defect complex of an oxygen vacancy and an added hydrogen atom near the a-HfO₂/a-InGaZnO₄ heterointerface, 1.9 Å into the amorphous HfO2 from interface 1 by r²SCAN (remark: one site in one model; includes a wider rearrangement of the stack; a lower structure may be missing; the passivant doesn't stay bonded at the defect; binding against interstitial H probably comes from the glass's unlike sites, not an attraction; not checked against measurements) → E_bind (> 0 if bound) relative to interstitial H 5.6 Å into amorphous HfO₂, EF at mid-gap (a-InGaZnO₄) 0.36 eV